First-principles data

cobalt metal (Co) (P6₃/mmc), (202̄1) surface plane, vicinal, unreconstructed, terrace plane: (101̄0), terrace termination: short d12, edge termination: lowest PBEsol energy, min. CN: 8 (Co) by PBEsol (remark: not checked against measurements) → γ_surf 2.86 J/m^2 [lab value: Co (phase not stated): mean surface energy 1.95 J/m² (at melting point)]
a free-standing (100) film of 5 cation layers cut from tetragonal (P42/nmc) ZrO2, indexed on a 3.6 × 3.6 × 5.2 Å cell, bare by r²SCAN+rVV10 (remark: not checked against measurements; it may have no barrier to the lower form; only metastable) → γ_surf (mean of both faces) 1.85 J/m^2, E − E(bulk monoclinic P21/c) 924.5 meV per cation, energy relative to the most stable structure found for this film 54 meV per cation, vacuum-level difference ΔE_vac between the two sides (absolute value) 0.00 eV
wolfram (W) (Im3̄m), (312) surface plane, miscut from (211), without reconstruction by PBEsol (remark: not checked against measurements) → γ_surf 3.88 J/m^2 [lab value: W (Im-3m): mean surface energy 2.8 J/m² (crystal-vapor)]
a free-standing (110) film of 6 cation layers cut from tetragonal (P42/nmc) HfO2, indexed on a 3.6 × 3.6 × 5.2 Å cell, with 2 × (O added as a peroxide) on each face per 26 Å² cell by r²SCAN+rVV10 (remark: not checked against measurements; it may have no barrier to the lower form; only metastable) → γ_surf (mean of both faces, relative to the crystal and free O2 at 0 K) 2.02 J/m^2, E_rel w.r.t. monoclinic P21/c bulk and O₂(g) at 0 K 673.3 meV per cation, energy relative to the most stable structure found for this film 46 meV per cation, vacuum-level difference ΔE_vac between the two sides (absolute value) 0.01 eV
unsupported (111) thin film of fluorite-structured CeO₂ (Fm-3m) with 5 cation layers, surface loading of 3 HCl for every 51 Å² of each face by r²SCAN on r²SCAN+rVV10 geometries (remark: not checked against measurements) → γ_surf (mean of both faces, relative to the crystal and free HCl at 0 K) -0.15 J/m^2, energy with respect to fluorite-type bulk (Fm-3m) and isolated HCl molecules at 0 K -47.5 meV per cation, average adsorption energy E_ads per HCl molecule, referenced to the clean slab (negative if favourable) -1.053 eV
free-standing (110) film of 10 cation layers cut from zinc blende (F-43m) ZnO, indexing cell 4.5 × 4.5 × 4.5 Å, surface cell 2×2, H₂O coverage per face: 6 per 58 Å² by one-shot HSE06 on r²SCAN+rVV10 orbitals and geometries (remark: the same calculation in r2SCAN+rVV10 missed its lab check) → γ_surf (mean of both faces, relative to the crystal and free H2O at 0 K) -0.55 J/m^2, average adsorption energy E_ads per H₂O molecule, referenced to the clean slab (negative if favourable) -0.955 eV
titanium(III) nitride (TiN) (Fm3̄m), (113) surface plane, unreconstructed Ti-ended (111) vicinal, 2nd-lowest-energy edge termination (PBEsol, midway μ), minimum coordination 3 on Ti, off-stoichiometry of +0.33 N per step period relative to bulk and terraces by LDA on rescaled PBEsol geometries (remark: not checked against measurements) → γ_surf (chemical potentials midway between the pure elements' limits) 3.24 J/m^2
unsupported (101̄0) film of hexagonal (P-3m1) La₂O₃, 5 cation layers thick, 3.9 x 3.9 x 6.1 Å reference cell for hkl, uncovered surfaces by PBEsol on r²SCAN+rVV10 geometries (remark: not checked against measurements) → γ_surf (mean of both faces) 1.39 J/m^2, ΔE relative to bulk P-3m1 hexagonal phase 414.1 meV per cation, vacuum-level difference ΔE_vac between the two sides (absolute value) 0.03 eV
a free-standing (010) film of 6 cation layers cut from polar orthorhombic (Pca21) Hf0.5Zr0.5O2, polar axis c, Hf and Zr in alternate planes, bare by r²SCAN on r²SCAN+rVV10 geometries (remark: not checked against measurements; it may have no barrier to the lower form; only metastable) → γ_surf (mean of both faces) 1.96 J/m^2, E − E(bulk monoclinic P21/c) 596.6 meV per cation, vacuum-level difference ΔE_vac between the two sides (absolute value) 0.00 eV
unsupported orthorhombic GeO₂(001) film (α-PbO₂ type, Pbcn, 6 cation layers), indexing cell 4.3 × 5.3 × 4.8 Å, surface cell 2×1, HF coverage per face: 2 per 46 Å² by LDA on r²SCAN+rVV10 geometries (remark: not checked against measurements) → γ_surf (mean of both faces, relative to the crystal and free HF at 0 K) 0.28 J/m^2, E − E(bulk P42/mnm rutile + free HF) at 0 K 158.2 meV per cation, bulk transformation energy from rutile (P42/mnm) to the polymorph from which the slab was cut 91.3 meV per cation, average adsorption energy E_ads per HF molecule, referenced to the clean slab (negative if favourable) -1.844 eV
a free-standing (001) film of 6 cation layers cut from β (C2/m) Ga2O3, indexed on a 12.2 × 3.0 × 5.8 Å cell, at -2% biaxial strain, bare by r²SCAN on r²SCAN+rVV10 geometries (remark: not checked against measurements) → γ_surf (mean of both faces, relative to the equally strained crystal) 1.60 J/m^2, energy relative to the bulk β (C2/m) phase without strain 326.8 meV per cation
freestanding (100)-oriented film of rocksalt AlN (Fm-3m, 8 cation layers thick), 2 by 2 cell, each surface having taken up 2 HF for every 32 Å² by r²SCAN+rVV10 (remark: not checked against measurements; it may have no barrier to the lower form; only metastable) → γ_surf (mean of both faces, relative to the crystal and free HF at 0 K) 0.23 J/m^2, E_rel (refs. bulk P63mc WZ and free HF, 0 K) 318.3 meV per cation, average adsorption energy E_ads per HF molecule, referenced to the clean slab (negative if favourable) -1.605 eV, energy relative to the most stable structure found for this film 220 meV per cation